According to harmonic transition-state theory on rev-vdW-DF2, the reaction Al(Me-amd)(CH3)* → Al(CH3)* + Me-amd* on Rh(111) (Me-amd: N,N'-dimethylacetamidinate) (remark: this method missed its lab check on barriers) has a log10 of the forward rate constant in s⁻¹ (200 °C) of 8.9, a log10 of the forward rate constant in s⁻¹ (300 °C) of 9.7, a log10 of the forward rate constant in s⁻¹ (400 °C) of 10.4 and a log10 of the backward rate constant in s⁻¹ (300 °C, per site at unit coverages) of 10.6. At the harmonic transition-state theory on r2SCAN+rVV10//rev-vdW-DF2 level, the reaction Ti(HBr)(NH2)Br2* → Ti(NH2)Br2* + HBr* on N/Ti-terminated TiN(100) (remark: the same calculation in rev-vdW-DF2 missed its lab check on barriers; freeing the products takes more than this barrier; only an estimate, as no saddle converged; a reactant or product has no intact minimum) shows a log10 of the forward rate constant in s⁻¹ (200 °C) of 9.8, a log10 of the forward rate constant in s⁻¹ (300 °C) of 10.4 and a log10 of the forward rate constant in s⁻¹ (400 °C) of 10.8. According to harmonic transition-state theory on RPBE//rev-vdW-DF2, the reaction Ru(dmpd)* → Ru* + dmpd* on Ru(0001) (dmpd: 2,4-dimethylpentadienyl) (remark: the barrier may be too low, as DFT didn't follow the whole path) has a log10 of the forward rate constant in s⁻¹ (200 °C) of 0.2, a log10 of the forward rate constant in s⁻¹ (300 °C) of 2.2, a log10 of the forward rate constant in s⁻¹ (400 °C) of 3.7 and a log10 of the backward rate constant in s⁻¹ (300 °C, per site at unit coverages) of 2.4. According to harmonic transition-state theory on RPBE//rev-vdW-DF2, the reaction Ir(CH2CHCHCH2)(Cp)* + O* → Ir(cyclo[CCHCHCHCH])(CH2CHCHCH2)* + OH* on Ir(111) (remark: a lower path, on which other bonds change too, may exist) has a log10 of the forward rate constant in s⁻¹ (200 °C, per site at unit coverages) of 6.6, a log10 of the forward rate constant in s⁻¹ (300 °C, per site at unit coverages) of 7.9, a log10 of the forward rate constant in s⁻¹ (400 °C, per site at unit coverages) of 8.7 and a log10 of the backward rate constant in s⁻¹ (300 °C, per site at unit coverages) of -4.7. According to harmonic transition-state theory on r2SCAN+rVV10//rev-vdW-DF2, the elementary step N$_{2}$_ads → 2 N_ads at the Si-terminated NiSi$_{2}$(111) surface (remark: the same calculation in rev-vdW-DF2 missed its lab check on barriers; the surface itself rearranges; a much lower path may exist) has a log10 of the forward rate constant in s⁻¹ (200 °C) of -24.1, a log10 of the forward rate constant in s⁻¹ (300 °C) of -18.3, a log10 of the forward rate constant in s⁻¹ (400 °C) of -14.2, a log10 of the backward rate constant in s⁻¹ (300 °C, per site at unit coverages) of -0.6 and a log10 of the reaction probability per collision from the gas (300 °C) of -30.7. At the harmonic transition-state theory on rev-vdW-DF2 level, H transfer from adsorbed cyclo[CH$_{2}$CH$_{2}$CH$_{2}$CHCH] to the Si-terminated tetragonal MoSi$_{2}$(112) surface to form adsorbed cyclo[CH$_{2}$CH$_{2}$CHCHCH] (remark: this method missed its lab check on barriers) shows a log10 of the forward rate constant in s⁻¹ (200 °C) of 6.1, a log10 of the forward rate constant in s⁻¹ (300 °C) of 7.4, a log10 of the forward rate constant in s⁻¹ (400 °C) of 8.4 and a log10 of the reaction probability per collision from the gas (300 °C) of -0.1. According to harmonic transition-state theory on optB88-vdW//rev-vdW-DF2, the loss of one Cl atom from adsorbed SiCl$_{2}$F$_{2}$ to the Co/Si-terminated CoSi(100) surface, leaving SiClF$_{2}$* and Cl* (remark: the same calculation in rev-vdW-DF2 missed its lab check on barriers; an adsorbed state has a lower form, perhaps behind a barrier; DFT didn't follow the whole path) has a log10 of the forward rate constant in s⁻¹ (200 °C) of 8.5, a log10 of the forward rate constant in s⁻¹ (300 °C) of 9.1 and a log10 of the forward rate constant in s⁻¹ (400 °C) of 9.5. At the harmonic transition-state theory on rev-vdW-DF2 level, cleavage of CH$_{2}$CH* into CH$_{2}$* and CH* on PtSi(011) terminated by Si (axis convention b < a < c) (remark: this method missed its lab check on barriers) shows a log10 of the forward rate constant in s⁻¹ (200 °C) of -10.0, a log10 of the forward rate constant in s⁻¹ (300 °C) of -6.2 and a log10 of the forward rate constant in s⁻¹ (400 °C) of -3.6. At the harmonic transition-state theory on optB88-vdW//rev-vdW-DF2 level, the reaction Ni(CH2CHCH)(Cp)* → Ni(Cp)* + CH2CHCH* on Ni(111) (remark: the same calculation in rev-vdW-DF2 missed its lab check on barriers) shows a log10 of the forward rate constant in s⁻¹ (200 °C) of 10.8, a log10 of the forward rate constant in s⁻¹ (300 °C) of 11.2, a log10 of the forward rate constant in s⁻¹ (400 °C) of 11.4 and a log10 of the backward rate constant in s⁻¹ (300 °C, per site at unit coverages) of 11.5. According to harmonic transition-state theory on rev-vdW-DF2, the reaction Ru(cyclo[CH2CHCHCHCHCH])* → Ru* + cyclo[CH2CHCHCHCHCH]* on Ru/Si-terminated CsCl-type RuSi(110) (remark: this method missed its lab check on barriers; a much lower path may exist; DFT didn't follow the whole path) has a log10 of the forward rate constant in s⁻¹ (200 °C) of -8.0, a log10 of the forward rate constant in s⁻¹ (300 °C) of -4.5, a log10 of the forward rate constant in s⁻¹ (400 °C) of -2.1 and a log10 of the backward rate constant in s⁻¹ (300 °C, per site at unit coverages) of 6.3. According to harmonic transition-state theory on optB88-vdW//rev-vdW-DF2, the reaction CH3N(C)CHC* → CH3NC* + CHC* on Al/Co-terminated CoAl(110) (remark: the same calculation in rev-vdW-DF2 missed its lab check on barriers; the program warned about an electronic state; a much lower path may exist) has a log10 of the forward rate constant in s⁻¹ (200 °C) of -1.1, a log10 of the forward rate constant in s⁻¹ (300 °C) of 1.5 and a log10 of the forward rate constant in s⁻¹ (400 °C) of 3.3. According to harmonic transition-state theory on r2SCAN+rVV10//rev-vdW-DF2, decomposition of adsorbed SiH$_{3}$SiH$_{2}$ to adsorbed SiH$_{3}$ and adsorbed SiH$_{2}$ on the Mo(110) surface (remark: the same calculation in rev-vdW-DF2 missed its lab check on barriers; the saddle is mainly another motion than the bond's breaking; further bonds break past the saddle) has a log10 of the forward rate constant in s⁻¹ (200 °C) of 9.3, a log10 of the forward rate constant in s⁻¹ (300 °C) of 9.8, a log10 of the forward rate constant in s⁻¹ (400 °C) of 10.1 and a log10 of the backward rate constant in s⁻¹ (300 °C, per site at unit coverages) of -6.9. At the harmonic transition-state theory on optB88-vdW//rev-vdW-DF2 level, the reaction SiCl3N(CH3)2* → SiCl2N(CH3)2* + Cl* on Si-terminated C49-TiSi2(021) (axes a < c < b) (remark: the same calculation in rev-vdW-DF2 missed its lab check on barriers) shows a log10 of the forward rate constant in s⁻¹ (200 °C) of 3.5, a log10 of the forward rate constant in s⁻¹ (300 °C) of 4.9, a log10 of the forward rate constant in s⁻¹ (400 °C) of 5.9, a log10 of the backward rate constant in s⁻¹ (300 °C, per site at unit coverages) of -1.9 and a log10 of the reaction probability per collision from the gas (300 °C) of -6.2. At the harmonic transition-state theory on r2SCAN+rVV10//rev-vdW-DF2 level, the surface step CH$_{3}$C(O)CH$_{2}$O* + O* → CH$_{2}$C(O)CH$_{2}$O* + OH* on the (111) face of copper (remark: the same calculation in rev-vdW-DF2 missed its lab check on barriers) shows a log10 of the forward rate constant in s⁻¹ (200 °C, per site at unit coverages) of 9.0, a log10 of the forward rate constant in s⁻¹ (300 °C, per site at unit coverages) of 9.5, a log10 of the forward rate constant in s⁻¹ (400 °C, per site at unit coverages) of 9.8 and a log10 of the backward rate constant in s⁻¹ (300 °C, per site at unit coverages) of 7.8. At the harmonic transition-state theory on rev-vdW-DF2 level, the reaction ring-C6* → chain-C6* on Al-terminated γ-TiAl(110) (chain-C6: a chain of bare carbon atoms, ring-C6: a ring of bare carbon atoms) (remark: this method missed its lab check on barriers; the surface itself rearranges) shows a log10 of the forward rate constant in s⁻¹ (200 °C) of 7.8, a log10 of the forward rate constant in s⁻¹ (300 °C) of 8.8, a log10 of the forward rate constant in s⁻¹ (400 °C) of 9.5 and a log10 of the backward rate constant in s⁻¹ (300 °C) of -8.2. At the harmonic transition-state theory on optB88-vdW//rev-vdW-DF2 level, H atom transfer from adsorbed RuH(PF$_{3}$) to the Al-terminated RuAl(100) surface, leaving Ru(PF$_{3}$)* (remark: the same calculation in rev-vdW-DF2 missed its lab check on barriers) shows a log10 of the forward rate constant in s⁻¹ (200 °C) of 4.8, a log10 of the forward rate constant in s⁻¹ (300 °C) of 6.1, a log10 of the forward rate constant in s⁻¹ (400 °C) of 7.1 and a log10 of the backward rate constant in s⁻¹ (300 °C, per site at unit coverages) of 9.2. According to harmonic transition-state theory on r2SCAN+rVV10//rev-vdW-DF2, H atom transfer from adsorbed AlH$_{3}$I to the Al-terminated Al$_{3}$Ta(110) surface, leaving AlH$_{2}$I* (remark: the same calculation in rev-vdW-DF2 missed its lab check on barriers) has a log10 of the forward rate constant in s⁻¹ (200 °C) of 10.8, a log10 of the forward rate constant in s⁻¹ (300 °C) of 11.2, a log10 of the forward rate constant in s⁻¹ (400 °C) of 11.5 and a log10 of the backward rate constant in s⁻¹ (300 °C, per site at unit coverages) of 12.6. According to harmonic transition-state theory on optB88-vdW//rev-vdW-DF2, the elementary step CH$_{2}$NCH* → CH$_{2}$N* + CH* on θ-CuAl$_{2}$(001) with Al termination (remark: the same calculation in rev-vdW-DF2 missed its lab check on barriers) has a log10 of the forward rate constant in s⁻¹ (200 °C) of 0.6, a log10 of the forward rate constant in s⁻¹ (300 °C) of 2.7, a log10 of the forward rate constant in s⁻¹ (400 °C) of 4.2 and a log10 of the backward rate constant in s⁻¹ (300 °C, per site at unit coverages) of -5.7. According to harmonic transition-state theory on r2SCAN+rVV10//rev-vdW-DF2, SiIN(C(CH$_{3}$)(NCH$_{3}$))(CH$_{3}$)* → Me-amd* + SiI* on Si-terminated IrSi(011) (b < a < c) (Me-amd: N,N'-dimethylacetamidinate) (remark: the same calculation in rev-vdW-DF2 missed its lab check on barriers) has a log10 of the forward rate constant in s⁻¹ (200 °C) of 3.4, a log10 of the forward rate constant in s⁻¹ (300 °C) of 5.2 and a log10 of the forward rate constant in s⁻¹ (400 °C) of 6.4. At the harmonic transition-state theory on rev-vdW-DF2 level, the reaction SiH3N(CH3)2* → SiH2N(CH3)2* + H* on W(110) (remark: this method missed its lab check on barriers; it probably has a faster way to split) shows a log10 of the forward rate constant in s⁻¹ (200 °C) of 12.6, a log10 of the forward rate constant in s⁻¹ (300 °C) of 12.7, a log10 of the forward rate constant in s⁻¹ (400 °C) of 12.8, a log10 of the backward rate constant in s⁻¹ (300 °C, per site at unit coverages) of 10.1 and a log10 of the reaction probability per collision from the gas (300 °C) of 0.0. According to harmonic transition-state theory on optB88-vdW//rev-vdW-DF2, decomposition of adsorbed CH$_{2}$C(O)CHC(C)O to adsorbed CC(O)CHCO and adsorbed CH$_{2}$ on the Co(0001) surface (remark: the same calculation in rev-vdW-DF2 missed its lab check on barriers) has a log10 of the forward rate constant in s⁻¹ (200 °C) of 3.5, a log10 of the forward rate constant in s⁻¹ (300 °C) of 5.2, a log10 of the forward rate constant in s⁻¹ (400 °C) of 6.5 and a log10 of the backward rate constant in s⁻¹ (300 °C, per site at unit coverages) of 9.7. According to harmonic transition-state theory on rev-vdW-DF2, the surface reaction CCHCHCHCC(ads) → CHCHCHCC(ads) + C(ads) on Mo/N-terminated β-Mo$_{2}$N(001) (remark: this method missed its lab check on barriers) has a log10 of the forward rate constant in s⁻¹ (200 °C) of 4.1, a log10 of the forward rate constant in s⁻¹ (300 °C) of 5.6, a log10 of the forward rate constant in s⁻¹ (400 °C) of 6.6 and a log10 of the backward rate constant in s⁻¹ (300 °C, per site at unit coverages) of -0.2. At the harmonic transition-state theory on RPBE//rev-vdW-DF2 level, the loss of one F atom from adsorbed SiClF$_{2}$ to the Ni/Si-terminated NiSi(111) surface, leaving SiClF* and F* shows a log10 of the forward rate constant in s⁻¹ (200 °C) of 3.7, a log10 of the forward rate constant in s⁻¹ (300 °C) of 5.2, a log10 of the forward rate constant in s⁻¹ (400 °C) of 6.3 and a log10 of the backward rate constant in s⁻¹ (300 °C, per site at unit coverages) of 2.5. According to harmonic transition-state theory on optB88-vdW//rev-vdW-DF2, SiFN(CH$_{3}$)$_{2}$(ads) → SiN(CH$_{3}$)$_{2}$(ads) + F(ads) on Si-terminated RhSi(011) (MnP type, axes b < a < c) (remark: the same calculation in rev-vdW-DF2 missed its lab check on barriers) has a log10 of the forward rate constant in s⁻¹ (200 °C) of 4.9, a log10 of the forward rate constant in s⁻¹ (300 °C) of 6.5, a log10 of the forward rate constant in s⁻¹ (400 °C) of 7.6 and a log10 of the backward rate constant in s⁻¹ (300 °C, per site at unit coverages) of 8.9.